Calculated properties

compound & symmetry & theory & average Na Bader charge [e] & average Ga Bader charge [e] & average V Bader charge [e] & average O Bader charge [e] \\
\hline
VGa$_2$NaO$_6$ & C2/c & r2SCAN & 0.90 & 2.00 & 2.28 & -1.20 \\